Calculated properties

When calcium ferrite-type SrIn2O4 (uniaxial strain ∥ [001]: -1.2%) is calculated with r²SCAN, the maximum first-shell bond length around indium is 2.254 Å.

We ran r²SCAN on InGaAl2N4 in Amm2 (-0.5% biaxial strain in the (001) plane) and found that its maximum first-shell bond length around indium is 2.112 Å and its out-of-plane strain normal to (001) is 0.564 %.

We ran r²SCAN on thortveitite-type In2Ge2O7 ((001) biaxial strain, ε = +1%) and found that its maximum first-shell bond length around indium is 2.250 Å and its out-of-plane strain normal to (001) is -1.062 %.

When In4BAs2PSb2 in #8 ((001) biaxial strain, ε = -2.4%) is calculated with r²SCAN, the maximum first-shell bond length around indium is 2.833 Å and the out-of-plane strain normal to (001) is 1.873 %.

When InGaSe2I2 in Cm (-0.75% biaxial strain in the (010) plane) is calculated with r2SCAN+D3(BJ), the maximum first-shell bond length around indium is 2.688 Å and the out-of-plane strain normal to (010) is 0.229 %.

We ran r²SCAN on orthorhombic perovskite BiInO3 in #33 and found that its maximum first-shell bond length around indium is 2.292 Å.

We ran r²SCAN on wolframite-type InVO4 ((100) biaxial strain, ε = -0.75%) and found that its maximum first-shell bond length around indium is 2.295 Å and its out-of-plane strain normal to (100) is 0.701 %.

When Ga2InAsSb2 in #44 (uniaxial strain ∥ [001]: +4.5%) is calculated with r²SCAN, the maximum first-shell bond length around indium is 2.816 Å and the mean lateral strain ε_lat is -1.318 %.

When InTaO4 in Cmmm is calculated with HSE, the maximum first-shell bond length around indium is 2.235 Å.

We ran r²SCAN on Rb2TlInO4 in P2/m (+2% biaxial strain in the (010) plane) and found that its maximum first-shell bond length around indium is 2.279 Å and its out-of-plane strain normal to (010) is -1.406 %.

When orthorhombic YInO3 is calculated with r²SCAN, the maximum first-shell bond length around indium is 2.213 Å.

When In4As2NP in #8 (at 1 GPa) is calculated with r²SCAN, the maximum first-shell bond length around indium is 2.558 Å and the volume change is -1.399 %.

When Hf3TiIn in #44 (uniaxial strain ∥ [100]: +2%) is calculated with r²SCAN, the maximum first-shell bond length around indium is 3.322 Å and the mean lateral strain ε_lat is -0.843 %.

When InSbS3 in #12 ((100) biaxial strain, ε = -0.5%) is calculated with r2SCAN+D3(BJ), the maximum first-shell bond length around indium is 2.639 Å and the out-of-plane strain normal to (100) is 0.366 %.

We ran r²SCAN on ordered In0.25Ga0.75N in #38 ((001) biaxial strain, ε = +2%) and found that its maximum first-shell bond length around indium is 2.131 Å and its out-of-plane strain normal to (001) is -2.340 %.

When In2AlGaAs2Sb2 in #6 ((001) biaxial strain, ε = +3%) is calculated with r²SCAN, the maximum first-shell bond length around indium is 2.830 Å and the out-of-plane strain normal to (001) is -1.607 %.

We ran HSE06+D3 on InSe in #12 ((100) biaxial strain, ε = -0.75%) and found that its maximum first-shell bond length around indium is 2.785 Å.

We ran r2SCAN+D3(BJ) on InGa5Te3Se3 in Cm (-1% uniaxial strain along [010]) and found that its maximum first-shell bond length around indium is 2.814 Å and its mean lateral strain ε_lat is 0.268 %.

We ran r²SCAN on AgZn3InS5 in P1 (at 3 GPa) and found that its maximum first-shell bond length around indium is 2.484 Å and its volume change is -3.842 %.

When InGa2BSb4 in Pm (+1% biaxial strain in the (001) plane) is calculated with r²SCAN, the maximum first-shell bond length around indium is 2.803 Å and the out-of-plane strain normal to (001) is -0.496 %.

We ran r²SCAN on Sc2InAlN4 in #10 (uniaxial strain ∥ [100]: +1.2%) and found that its maximum first-shell bond length around indium is 2.280 Å and its mean lateral strain ε_lat is -0.275 %.

We ran r²SCAN on RhIn2 in #36 (uniaxial strain ∥ [001]: -1.5%) and found that its maximum first-shell bond length around indium is 2.718 Å and its mean lateral strain ε_lat is 0.630 %.